- Ti at the Σ3 (110) twist grain boundary in bcc Mo, one solute atom per 0.84 nm²: PBEsol (remark: the same calculation in r2SCAN missed its lab check) segregation energy at the most stable site, relative to a substitutional site in bulk Mo (negative = favorable segregation) 0.12 eV